When WO3 (P21/c) is measured, the smallest direct gap is 3.5 eV (direct optical gap, photoelectrochemical). When tungstic oxide (WO3) (space group Pm-3m, #221) is calculated with HSEsol, the computed minimum direct energy gap is 2.795 eV.
When LaYAl2O6 (space group I-42m, #121) is calculated with r²SCAN, the computed minimum direct energy gap is 4.190 eV.
When NaMgAlO3 (space group C2/c, #15) is calculated with HSE06+D3(BJ)-ATM, the computed minimum direct energy gap is 4.290 eV.
We ran WC on Pb2AlNbO6 (space group P4/mmm, #123) and found that its computed minimum direct energy gap is 0.931 eV.